DFT results

scalar-relativistic r²SCAN gives a pair of neutral O and Tl atoms in vacuum (lowest of the calculated electronic states) a HOMO level at 1.1 Å separation of -2.43 eV, a HOMO level at 1.2 Å separation of -3.31 eV, a HOMO level at 1.3 Å separation of -4.20 eV, a HOMO level at 1.4 Å separation of -4.98 eV, a HOMO level at 1.5 Å separation of -5.60 eV and a HOMO level at 1.6 Å separation of -6.09 eV. DFT (r2SCAN) predicts that t-ZrO2:Li (P42/nmc) with 6.25% Li on the cation sublattice and 4.69% charge-compensating V_O on the O sublattice (σ = 0, single SQS configuration, Zr30Li2O61) (remark: not checked against measurements; the tetragonal cell has distorted in this method) has a shortest axis of the pseudocubic unit cell of 5.106 angstrom, an intermediate axis length of the pseudocubic unit cell of 5.111 angstrom and a maximum pseudocubic lattice parameter of 5.166 angstrom. rev-vdW-DF2 predicts that Ti(C6H6)* on Si-terminated C54-TiSi2(111) has a nearest surface Si distance from adsorbate Ti of 2.60 angstrom, a shortest Ti-Ti bond length at the adsorbate/surface interface of 2.78 angstrom, a longest titanium-carbon bond length in the adsorbate of 2.41 angstrom and a longest C-C bond length in the adsorbate of 1.42 angstrom. PBE0-D3(BJ)//ωB97X-D3(BJ) gives the gas-phase dissociative ionization e⁻ + ZnEtI → ZnEt + I⁺ + 2 e⁻ (remark: not checked against measurements) a thermochemical reaction threshold ΔE(0 K) of 13.78 eV. PBEsol on r²SCAN geometries predicts that Zr_W in a-W2N (average over sites) (remark: not checked against measurements; a learned potential made the glass) has a site-substitution energy against elemental bulk Zr and W of -0.61 eV. transition-state theory on r²SCAN+rVV10 predicts that the reaction MoCl5 → MoCl4* + Cl* at a full inhibitor layer of thiophene (bound by thiophene → C4H3S* + ½ H2; 3.9 per nm²), less one molecule per cell, on bare TiN(100) (1.78 nm² cell, gas at 10 Pa) (remark: not checked against measurements; its electronic state is in doubt; the product can fall back, so it assumes a further step that takes 1 s; with estimated vibrations) has a log10 of the site-normalised net rate (s⁻¹) at 250 °C, parallel reactions not considered of 3.9, a log10 of the site-normalised net rate (s⁻¹) at 400 °C, parallel reactions not considered of 3.3 and a log10 of the site-normalised net rate (s⁻¹) at 550 °C, parallel reactions not considered of 2.8. optB88-vdW//rev-vdW-DF2 predicts that AlH(N(CH3)3)* decomposition to AlH* and N(CH3)3* over W(110) (remark: the same calculation in rev-vdW-DF2 missed its lab check) has an energy barrier for the surface reaction from the adsorbed initial state of 1.11 eV. LAK on r²SCAN geometries gives an H atom (of a hydroxyl; nearest O at 0.977 and 2.25 Å; its O has In at 2.17 Å (which has 5 O), In at 2.24 Å (6 O), In at 2.33 Å (6 O)) at interstitial H (charge +1; as a hydroxyl; nearest metals In at 2.5 Å, In at 2.6 Å, In at 2.8 Å, Ga at 3.1 Å and In at 3.1 Å) in amorphous In-Ga-Zn oxide (In:Ga:Zn = 4:1:1) (remark: such values missed their lab check, which had only other elements; a learned potential made the glass) a ²H quadrupole coupling constant C_Q of 0.265 MHz and a quadrupole asymmetry parameter η of 0.04. HSE06 on r²SCAN geometries predicts that an O atom (bonded to 4 In at 2.13 to 2.31 Å) in a-In-Ga-O (cation ratio In:Ga = 3:1) (pristine structure from quench run 3) (remark: such values missed their lab check; a learned potential made the glass) has a ¹⁷O quadrupolar coupling constant C_Q of 2.91 MHz. PBE0-D3(BJ) on r²SCAN+rVV10 geometries gives the reaction Si-H + H2O → Si-OH + H2 of one molecule with one Si-H bond in a-Si:H supercell of composition H12Si108 (hydrogen atomic fraction 10%) (at one 1.5 Å bond picked as typical, with the attacked Si bonded to 2 H and 2 Si, and the leaving H to 1 Si) (remark: barely checked against measurements; a learned potential made the glass; some cells of the glass have a lower form; probably about 0.2 eV too low, to judge by coupled cluster on molecules) a TS energy (relative to the isolated molecule and bare glass) of 1.39 eV. DFT (r2SCAN) predicts that a single Ru impurity atom in amorphous BN with sp² bonding (charge state +2, E_F at midgap, averaged over the lowest-energy site of each cell) (remark: not checked against measurements; the glass is a bond-switching model; the glass settled further in some cells) has an insertion energy relative to bulk Ru of 4.02 eV and a dissolution energy with respect to a free Ru atom of -2.25 eV. TASK on r²SCAN geometries gives InGaZnO4 (R3m) with W on 11.1% of the In sites (1.4×10²¹ cm⁻³) (crystal with Ga and Zn in separate layers, periodic array of neutral dopants, at the undoped r2SCAN lattice, site symmetry m, no spin-orbit coupling) (remark: not checked against measurements; dopant states pin the Fermi level, so the carrier count is an estimate) an E_F − E_C (rigid-band approximation, undoped host at the same electron concentration) of 0.459 eV and a Fermi-level density of states N(E_F) for the same number of electrons in rigid host bands of 8.4e+20 per eV per cm³. r²SCAN+rVV10 predicts that a 3-layer stack of MoSi2N4 in AbBcBbA BcCaCcB AbBcBbA stacking (sites labeled bottom to top, uppercase for anions and lowercase for cations) has a unit-cell parameter frozen at the single-layer value of 2.891 angstrom. r²SCAN+rVV10 predicts that the band of the symmetric N-H stretch of weakly hydrogen-bonded NH2 bonded to Al (6 modes per cell) on saturated AlN(10-10) with one Al–NH2 bond per topmost Al and one N–H bond per topmost N (lateral cell size 0.9 nm²) has a minimum harmonic wavenumber among the band's modes of 3439 1/cm and a harmonic vibrational frequency of the band's highest mode of 3455 1/cm. scalar-relativistic MP2 predicts that an isolated pair of neutral Br and Ba atoms (lowest electronic state found, relative to the separate atoms) (remark: not checked against measurements; less sure, as one determinant describes the pair poorly) has an energy relative to the separated atoms at R = 0.7 Å of 962.7 eV and an energy relative to the separated atoms at R = 1.4 Å of 58.47 eV. DFT (r2SCAN) gives a bromine-on-oxygen substitution in baddeleyite-type HfO2 (O site surrounded by 3 Hf atoms averaging 2.08 Å away, m_tot(q = 0) = 1 μB, m_tot(q = -1) = 0 μB) (remark: one charge would lose its carrier to a band; the host also self-traps holes; such values missed their lab check) an emission linewidth at 0 K for hole capture by the -1 charge state of 0.43 eV. binary-encounter-Bethe (BEB) theory on Hartree-Fock orbitals with an ωB97M-V threshold gives gaseous Nb(O)Me3 (name: trimethyloxoniobium) (remark: not checked against measurements; Hartree-Fock's electronic state may differ from DFT's) a Maxwellian electron-impact ionization rate coefficient at T_e = 2 eV of 2.8e-16 m³/s, a Maxwellian electron-impact ionization rate coefficient at T_e = 3 eV of 2.5e-15 m³/s, a Maxwellian electron-impact ionization rate coefficient at T_e = 5 eV of 1.8e-14 m³/s and a Maxwellian electron-impact ionization rate coefficient at T_e = 10 eV of 9.7e-14 m³/s. RPBE gives the fcc Rh(111) / L10 TiAl(101) junction (sequence from the lowest layer up, 13:6 near-coincidence of surface cells, strains within 1%, 16° rotation between one crystal's close-packed rows and the next's) (remark: the same calculation in r2SCAN missed its lab check; an idealized interface) a work of adhesion between bottom Rh and top TiAl of 4.06 J/m^2. HSE06 on r²SCAN geometries predicts that a Zn atom (neighbours O at 1.91, 1.98 and 2.06 Å; nearest metal Ga at 2.83 Å; 2.35 Å from the defect) at an O vacancy holding one H (charge 0; as H on metal; the missing O was bonded to 2 In and 2 Zn; nearest metals In at 2.1 Å, Zn at 2.4 Å, In at 2.4 Å, Zn at 2.6 Å and Ga at 4.1 Å) in low-density amorphous InGaZnO4 (5.24 g/cm³) (remark: not checked against measurements; a learned potential made the glass; the isotropic part lacks core polarization; this form is never the stable one in HSE06) has an isotropic value of the ⁶⁷Zn hyperfine A tensor of 70.1 MHz, a principal ⁶⁷Zn HFCC (smallest in magnitude) of 62.8 MHz, a ⁶⁷Zn hyperfine principal value (intermediate in magnitude) of 66.4 MHz and a largest-magnitude ⁶⁷Zn A-tensor principal component of 81.1 MHz. DFT-PBEsol gives Ir-site Au impurity at the edge dislocation (b = 1/2⟨110⟩) in cubic Ir (Fm-3m) (Burgers vector b = 1/2⟨110⟩, ξ = ⟨112⟩, glide on (111), linear defect density of 1 per 9.4 Å) (remark: the same calculation in r2SCAN missed its lab check in other metals) a binding energy to the dislocation (positive = attractive) of 0.86 eV. r²SCAN+rVV10 predicts that wurtzite GaN with Li on 8.33% of the cation sites and Hf on 16.7% of the cation sites (stress-free, one quasi-random Ga36Hf8Li4N48 cell) has a mean Z*_⊥(Ga), perpendicular to c of 2.70 e, a mean c-axis Born effective charge of Ga of 2.82 e, a mean Z*_⊥(Hf), perpendicular to c of 3.56 e, a mean c-axis Born effective charge of Hf of 4.03 e, a mean Z*_⊥(Li), perpendicular to c of 0.95 e and a mean c-axis Born effective charge of Li of 1.05 e. DFT (r2SCAN) predicts that a scandium-on-gallium substitution adjacent to hydrogen at an interstitial site in gallium nitride GaN (charge +1, Cs symmetry, local vibrational mode: the 5th highest of 5, mostly of atoms other than the defect's H, in a phonon gap) has a squared amplitude of the normalised mass-weighted eigenvector on one N atom at a distance of 1.02 Å from the defect H of 0.72. PBEsol on r²SCAN geometries predicts that vacancy-assisted nickel migration in hexagonal Ru (P6_3/mmc) (Ru-site substitutional–vacancy pair, vacancy also on the Ru site) (remark: the same calculation in r2SCAN missed its lab check on differences between solutes) has a diffusion activation energy at the equilibrium vacancy concentration of 5.00 eV and an extrinsic diffusion activation energy (fixed vacancy concentration) of 1.96 eV. ωB97M-V//ωB97X-D3(BJ) predicts that the gas-phase dissociative ionization e⁻ + SnOI → SnI + O⁺ + 2 e⁻ (remark: not checked against measurements) has a thermochemical reaction threshold ΔE(0 K) of 17.12 eV. r²SCAN+rVV10 predicts that polar orthorhombic (Pca21) ZrO2 with Gd on 6.25% of the cation sites and compensating vacancies on 1.56% of the O sites ((001) film, +3% biaxial strain, Zr30Gd2O63 SQS cell, homogeneous polarization switching via the tetragonal phase) (remark: the tetragonal structure is no minimum here, so the path may pass by others) has a mean anion displacement relative to the cations of 0.445 angstrom and a mean effective charge of an anion over its switching displacement of -1.85 e. hybrid DFT (HSE06) predicts that an O vacancy near the interface of nitrided SiO2 on Si(001) (5.0 Å into the amorphous SiO2 from interface 1, total charge 0, reaction: Si-Si + H2 → Si-H + H-Si) (remark: one path at one site in one model; not checked against measurements) has an initial-state energy relative to the isolated neutral site and gas-phase H2 of 0.01 eV, a transition-state energy relative to the isolated neutral site and gas-phase H2 of 2.42 eV and a final-state energy relative to the isolated neutral site and gas-phase H2 of 0.16 eV. r²SCAN on HSE06 geometries gives a substitutional tin atom adjacent to nitrogen at an interstitial site in Si (charge 0, spin 1/2, about Cs symmetry, nucleus: Si with 4 Si at 2.33 to 2.36 Å, 3.75 Å from the atom with the most spin, mean of 2 alike) (remark: sensitive to the k-mesh) an atomic spin population (Voronoi partitioning) of 0.029 electrons. RPBE//rev-vdW-DF2 predicts that H atom transfer from adsorbed SiHI2 to the Si-terminated NbSi2(10-12) surface, leaving SiI2* (remark: not checked against measurements; the surface itself rearranges) has a reaction energy at infinite separation of the adsorbed species of -0.30 eV. transition-state theory on rev-vdW-DF2//r²SCAN+rVV10 predicts that the reaction PH2* → PH* + H* (decomposition of an adsorbed fragment; the group's H moves to a surface Si atom that is two bonds from its site, and its P atom bonds to a surface Si atom that is bonded to its site) at the two atoms of one dimer (Si-PH2 and Si-H) on otherwise uncovered Si(001)-2×1 surface, one Ge atom buried just below the reacting site (2.36 nm² slab cell) (remark: r2SCAN+rVV10 missed its lab check on barriers; a bare dimer is flat rather than buckled in some state) has a log10[k(400 °C)/s⁻¹] of 6.2, a log10[k(600 °C)/s⁻¹] of 7.6, a log10[k(800 °C)/s⁻¹] of 8.6 and a log10[k(1000 °C)/s⁻¹] of 9.2. r²SCAN+rVV10 gives the reaction Si-O + H2O → Si-OH + H-O of one molecule with one Si-O bond in amorphous Si2N2O network (at the saddle point for cleaving one typical 1.64 Å bond of a 114° Si–O–Si bridge, attacked Si center with 1 O and 3 N ligands, leaving O linked to 2 Si) (remark: a learned potential made the glass; the attacked bond doesn't fully break) an imaginary normal-mode frequency with the remainder of the glass matrix immobilized of 489 1/cm, a distance between the attacked Si and the leaving O of 1.90 angstrom, a distance from the molecule-derived O to the attacked Si site of 1.78 angstrom, a distance of the transferred hydrogen atom from the molecule's oxygen atom of 1.41 angstrom and a distance d(O–H) between the leaving and transferred atoms of 1.06 angstrom. dielectric-dependent range-separated hybrid r²SCAN gives Zr_W with an adjacent S vacancy in freestanding single-layer 2H-WS2 (remark: depends on the cell's size; such values missed their lab check) a (0/+) thermodynamic transition level above the valence band edge of 0.16 eV, a (0/+) thermodynamic transition level below the conduction band edge of 2.77 eV and an ε(+1/0) − E_vac of -6.27 eV. r²SCAN-D4/SMD//B3LYP-D4 predicts that Ge–O bond cleavage in GeH2(GeH3)–OH (germanium cluster model) by HF in aqueous solution (microsolvated by 3 extra waters, 1 mol/L etchant, associative route) (remark: this method missed its lab check; the change with temperature is unreliable) has a log₁₀(k_TST/s⁻¹) per bond (80 °C, [etchant] = 1 M) of 3.4.